DFT results

Within r2SCAN, La<sub>3</sub>ScP<sub>5</sub> (P6<sub>3</sub>/mcm) is found to have an ε<sub>2</sub>^inter(3 eV) of 13 and an ε<sub>2</sub>^inter(5 eV) of 11.

Ti2AgGa3 (Imm2) was studied in r2SCAN, where its ε<sub>2</sub>^inter(3 eV) equals 16 and its ε<sub>2</sub>^inter(5 eV) equals 13.

La<sub>3</sub>Mg (I4/mmm) was studied in r2SCAN, where its ε<sub>2</sub>^inter(0.5 eV) equals 102, its ε<sub>2</sub>^inter(0.75 eV) equals 65, its ε<sub>2</sub>^inter(1 eV) equals 47, its ε<sub>2</sub>^inter(1.25 eV) equals 42, its ε<sub>2</sub>^inter(1.5 eV) equals 35 and its ε<sub>2</sub>^inter(2 eV) equals 20.

Within r2SCAN, SrSc2Pd3 (P4/mmm) is found to have an ε<sub>2</sub>^inter(3 eV) of 5.6 and an ε<sub>2</sub>^inter(5 eV) of 10.

Within r2SCAN, VCrMn<sub>2</sub> (P4/mmm) is found to have an ε<sub>2</sub>^inter(3 eV) of 16 and an ε<sub>2</sub>^inter(5 eV) of 10.

Ta<sub>4</sub>ZnGa (P4/mcc) was studied in r2SCAN, where its ε<sub>2</sub>^inter(3 eV) equals 18 and its ε<sub>2</sub>^inter(5 eV) equals 10.

Ca<sub>2</sub>ZrPt<sub>4</sub>Ga<sub>3</sub> (P-4m2) was studied in r2SCAN, where its ε<sub>2</sub>^inter(3 eV) equals 8.7 and its ε<sub>2</sub>^inter(5 eV) equals 7.3.

Within r2SCAN, Th<sub>2</sub>BeSiC (P2<sub>1</sub>/m) is found to have an ε<sub>2</sub>^inter(3 eV) of 12 and an ε<sub>2</sub>^inter(5 eV) of 7.3.

Zr2Pd4In3 (P-3m1) was studied in r2SCAN, where its ε<sub>2</sub>^inter(3 eV) equals 16 and its ε<sub>2</sub>^inter(5 eV) equals 9.6.

Within r2SCAN, HfIr<sub>6</sub>Si<sub>4</sub> (P-6m2) is found to have an ε<sub>2</sub>^inter(0.5 eV) of 35, an ε<sub>2</sub>^inter(0.75 eV) of 34, an ε<sub>2</sub>^inter(1 eV) of 22, an ε<sub>2</sub>^inter(1.25 eV) of 15, an ε<sub>2</sub>^inter(1.5 eV) of 15 and an ε<sub>2</sub>^inter(2 eV) of 22.

Within r2SCAN, LaZn<sub>2</sub>Ge<sub>2</sub> (I4/mmm) is found to have an ε<sub>2</sub>^inter(3 eV) of 18 and an ε<sub>2</sub>^inter(5 eV) of 9.4.

Ba<sub>2</sub>RuCuN (P4/mmm) was studied in r2SCAN+rVV10, where its ε<sub>2</sub>^inter(0.5 eV) equals 1.1, its ε<sub>2</sub>^inter(0.75 eV) equals 9.5, its ε<sub>2</sub>^inter(1 eV) equals 17, its ε<sub>2</sub>^inter(1.25 eV) equals 20, its ε<sub>2</sub>^inter(1.5 eV) equals 22 and its ε<sub>2</sub>^inter(2 eV) equals 11.

Zr<sub>2</sub>ZnN (P6<sub>3</sub>/mmc) was studied in r2SCAN, where its ε<sub>2</sub>^inter(3 eV) equals 12 and its ε<sub>2</sub>^inter(5 eV) equals 6.5.

Er<sub>2</sub>Al<sub>3</sub>Ge<sub>4</sub> (Cmce) was studied in r2SCAN, where its ε<sub>2</sub>^inter(0.5 eV) equals 48, its ε<sub>2</sub>^inter(0.75 eV) equals 37, its ε<sub>2</sub>^inter(1 eV) equals 42, its ε<sub>2</sub>^inter(1.25 eV) equals 45, its ε<sub>2</sub>^inter(1.5 eV) equals 43 and its ε<sub>2</sub>^inter(2 eV) equals 35.

CaIrGa<sub>3</sub> (I4mm) was studied in r2SCAN, where its ε<sub>2</sub>^inter(0.5 eV) equals 47, its ε<sub>2</sub>^inter(0.75 eV) equals 41, its ε<sub>2</sub>^inter(1 eV) equals 36, its ε<sub>2</sub>^inter(1.25 eV) equals 39, its ε<sub>2</sub>^inter(1.5 eV) equals 31 and its ε<sub>2</sub>^inter(2 eV) equals 16.

Within r2SCAN, Ni<sub>2</sub>B (C2/m) is found to have an ε<sub>2</sub>^inter(0.5 eV) of 63, an ε<sub>2</sub>^inter(0.75 eV) of 43, an ε<sub>2</sub>^inter(1 eV) of 31, an ε<sub>2</sub>^inter(1.25 eV) of 25, an ε<sub>2</sub>^inter(1.5 eV) of 24 and an ε<sub>2</sub>^inter(2 eV) of 20.